First-principles data

Within DFT-r2SCAN, Nb on Ga's site in zinc-blende GaAs [F-43m] (in its lowest form at each charge) is found to have a relaxation volume (charge 0) of 8.5 Å³, a slope of the formation energy with tensile biaxial strain in the (001) plane (charge 0) of -44 meV/% and a slope of the formation energy with tensile strain under uniaxial stress along [110] (charge 0) of -22 meV/%.

A hafnium dopant on a gallium site neighboring a lithium dopant on a gallium site in beta-gallium sesquioxide (most stable geometry for each charge state) was studied in DFT-HSE06 (remark: not checked against measurements), where its relaxation volume (charge +1, Fermi level at the valence band top) equals 10.3 Å³ and its relaxation volume (charge +1, Fermi level at the conduction band bottom) equals 17.7 Å³.

Within DFT-HSE06, a magnesium dopant on a hafnium site neighboring a titanium dopant on a hafnium site in hafnium zirconate (HfZrO<sub>4</sub>) [No. 7] (ordered alloy, ground-state structure in each charge state) (remark: the pair may not be bound; not checked against measurements) is found to have a relaxation volume (charge -3, Fermi level at the valence band top) of 2.9 Å³ and a relaxation volume (charge -3, Fermi level at the conduction band bottom) of -2.3 Å³.

A sulfur dopant on a carbon site neighboring a carbon vacancy in 4H-carborundum (most stable geometry for each charge state) was studied in DD-r2SCAN (remark: not checked against measurements), where its relaxation volume (charge +2, Fermi level at the valence band top) equals 7.9 Å³, its relaxation volume (charge +2, Fermi level at the conduction band bottom) equals 8.9 Å³, its slope of the formation energy with tensile biaxial strain in the (001) plane (charge +2, Fermi level at the valence band top) equals -168 meV/%, its slope of the formation energy with tensile strain under uniaxial stress along [100] (charge +2, Fermi level at the valence band top, minimum over orientations) equals -87 meV/% and its slope of the formation energy with tensile strain under uniaxial stress along [100] (charge +2, Fermi level at the valence band top, maximum over orientations) equals -27 meV/%.

A sulfur dopant on a nitrogen site neighboring an aluminum vacancy in wurtzite aluminium nitride (most stable geometry for each charge state) was studied in DD-r2SCAN (remark: not checked against measurements), where its relaxation volume (charge -1, Fermi level at the valence band top) equals 11.1 Å³, its relaxation volume (charge -1, Fermi level at the conduction band bottom) equals 4.1 Å³, its slope of the formation energy with tensile biaxial strain in the (001) plane (charge -1, Fermi level at the valence band top) equals -322 meV/%, its slope of the formation energy with tensile strain under uniaxial stress along [100] (charge -1, Fermi level at the valence band top, minimum over orientations) equals -130 meV/% and its slope of the formation energy with tensile strain under uniaxial stress along [100] (charge -1, Fermi level at the valence band top, maximum over orientations) equals -86 meV/%.